TPSS predicts that orthorhombic As2BaCu (Cmcm) has a D(E) averaged from about 0.2 eV below to about 0.2 eV above E_F of 0.326 states/eV per atom.